Simulation summary

PET-MAD-S 1.6 (machine-learned potential) gives GaAlP<sub>2</sub> (11-20) in P3m1 (5.8 Å film) a surface energy per unit area of 0.91 J/m².
DFT-r2SCAN gives Pb<sub>4</sub>SnSe<sub>5</sub> (11-20) in R-3m (4.3 Å film) (remark: doubtful: it includes the strain energy of another functional's geometry) a surface energy per unit area of 0.20 J/m².
WC gives CsZrBr<sub>3</sub> (10-10) in P6<sub>3</sub>/mmc (6.9 Å film) (remark: doubtful: it includes the strain energy of another functional's geometry) a surface energy per unit area of 0.12 J/m².
DFT (LDA) gives PdPb<sub>2</sub> (101) in I4/mcm (6.8 Å film) (remark: doubtful: it includes the strain energy of another functional's geometry) a surface energy per unit area of 0.82 J/m².
PET-OMat-S (machine-learned potential) gives the (10-10) surface of MgS in P63mc (3.5 Å film) a surface energy per unit area of 0.72 J/m².
PET-OMat-S (machine-learned potential) predicts that CuPt-ordered Ga<sub>2</sub>PAs (11-20) (3.9 Å film) has a surface energy per unit area of 0.49 J/m².
SevenNet-l3i5 (machine-learned potential) predicts that Hf<sub>2</sub>NbN<sub>3</sub> (001) in Immm (4.7 Å film) has a surface energy per unit area of 2.63 J/m².
DFT-PBE gives PdNiGe<sub>2</sub> (100) in Pmn2<sub>1</sub> (7.0 Å film) (remark: doubtful: it includes the strain energy of another functional's geometry) a surface energy per unit area of 1.22 J/m².
DFT-PBE predicts that Zn<sub>2</sub>SSe (010) in Pmc2<sub>1</sub> (6.8 Å film) has a surface energy per unit area of 0.29 J/m².
MACE-MPA-0 (machine-learned potential) gives CuO (10-10) in P6<sub>3</sub>mc (10.6 Å film) a surface energy per unit area of 0.49 J/m².
DFT (LDA) predicts that polar orthorhombic HfO<sub>2</sub> (010) in Pca2<sub>1</sub> (15.2 Å film) (remark: doubtful: it includes the strain energy of another functional's geometry) has a surface energy per unit area of 2.17 J/m².
revPBE predicts that Ga<sub>3</sub>AlP<sub>2</sub>As<sub>2</sub> (010) in Cm (3.9 Å film) (remark: doubtful: it includes the strain energy of another functional's geometry) has a surface energy per unit area of 0.43 J/m².
MACE-MPA-0 (machine-learned potential) gives MgCdZnO<sub>3</sub> (100) in Imm2 (6.7 Å film) a surface energy per unit area of 0.96 J/m².
DFT-r2SCAN gives the (010) surface of Ge2Sb2Te5 in Cm (12.0 Å film) a surface energy per unit area of 0.11 J/m².
MACE-MPA-0 (machine-learned potential) gives the (100) surface of MgZn5O6 in C2 (9.7 Å film) a surface energy per unit area of 0.94 J/m².
RPBE gives VCoSi (100) in Pnma (5.9 Å film) (remark: doubtful: it includes the strain energy of another functional's geometry) a surface energy per unit area of 3.07 J/m².
DFT-PBEsol gives CaPd<sub>2</sub>P<sub>2</sub> (100) in I4/mmm (8.2 Å film) a surface energy per unit area of 1.09 J/m².
MACE-MPA-0 (machine-learned potential) gives the (010) surface of CdZn3O4 in Cm (6.6 Å film) a surface energy per unit area of 0.75 J/m².
EAM (force field) gives NiCuAl (11-20) in P3m1 (6.7 Å film) a surface energy per unit area of 1.53 J/m².
PBE+rVV10L predicts that MoCr<sub>2</sub>Si<sub>6</sub> (001) in C222 (12.9 Å film) (remark: doubtful: it includes the strain energy of another functional's geometry) has a surface energy per unit area of 2.23 J/m².
DFT (LDA) predicts that GaAl<sub>7</sub> (11-20) in R-3m (4.1 Å film) has a surface energy per unit area of 1.08 J/m².
DFT (LDA) gives Au<sub>2</sub>PbP<sub>2</sub> (110) in Cmcm (6.4 Å film) (remark: doubtful: it includes the strain energy of another functional's geometry) a surface energy per unit area of 0.75 J/m².
DFT-PBE gives the (110) surface of CoFe3 in P4/mmm (7.9 Å film) (remark: doubtful: it includes the strain energy of another functional's geometry) a surface energy per unit area of 2.41 J/m².
EAM (force field) predicts that Au (111) in Fm-3m (7.2 Å film) has a surface energy per unit area of 0.79 J/m². In the lab, Au (fcc, Fm-3m) shows a mean surface energy of 1.4 J/m² (solid surface tension).
PBE+D3(BJ) predicts that Sn<sub>2</sub>S<sub>3</sub>Se (110) in Imm2 (15.7 Å film) (remark: doubtful: it includes the strain energy of another functional's geometry) has a surface energy per unit area of 0.49 J/m².
DFT-PBE gives W<sub>2</sub>Mo (010) in Fmmm (9.0 Å film) a surface energy per unit area of 3.11 J/m².
PET-MAD-S 1.6 (machine-learned potential) predicts that CuH<sub>2</sub> (100) in P4<sub>2</sub>/mnm (10.4 Å film) has a surface energy per unit area of 0.30 J/m².
PET-OMat-S (machine-learned potential) predicts that WSiC<sub>2</sub> (11-20) in P6<sub>3</sub>mc (4.7 Å film) has a surface energy per unit area of 1.98 J/m².
DFT (LDA) predicts that wurtzite AlP (11-20) (5.8 Å film) has a surface energy per unit area of 1.06 J/m².
DFT-PBEsol predicts that SnBi (001) in Cmce (13.0 Å film) has a surface energy per unit area of 0.44 J/m².
DFT-PBEsol predicts that the (110) surface of B2 PdAl in Pm-3m (6.5 Å film) has a surface energy per unit area of 1.42 J/m².
DFT-PBE gives Ga<sub>2</sub>NAs (11-20) in R3m (7.3 Å film) a surface energy per unit area of 0.16 J/m².